Computed values

According to r²SCAN, Sc2Ni3Rh3 (Pmmm, orthorhombic) has an imaginary dielectric function ε2 (interband only) at 3 eV of 18 and an imaginary dielectric function ε2 (interband only) at 5 eV of 8.3.

At the r²SCAN level, Li2NiSi3 (P6_3/mmc, hexagonal) shows an imaginary dielectric function ε2 (interband only) at 0.5 eV of 18, an imaginary dielectric function ε2 (interband only) at 0.75 eV of 14, an imaginary dielectric function ε2 (interband only) at 1 eV of 21, an imaginary dielectric function ε2 (interband only) at 1.25 eV of 41, an imaginary dielectric function ε2 (interband only) at 1.5 eV of 37 and an imaginary dielectric function ε2 (interband only) at 2 eV of 33.

According to r²SCAN, Ir2FeAl (P4/mmm, tetragonal) has an imaginary dielectric function ε2 (interband only) at 3 eV of 22 and an imaginary dielectric function ε2 (interband only) at 5 eV of 8.9.

According to r²SCAN, Ba4SrTa3O12 (Im-3m, cubic) has an imaginary dielectric function ε2 (interband only) at 0.5 eV of 0.42, an imaginary dielectric function ε2 (interband only) at 0.75 eV of 0.00, an imaginary dielectric function ε2 (interband only) at 1 eV of 0.00, an imaginary dielectric function ε2 (interband only) at 1.25 eV of 0.13, an imaginary dielectric function ε2 (interband only) at 1.5 eV of 0.80 and an imaginary dielectric function ε2 (interband only) at 2 eV of 0.22.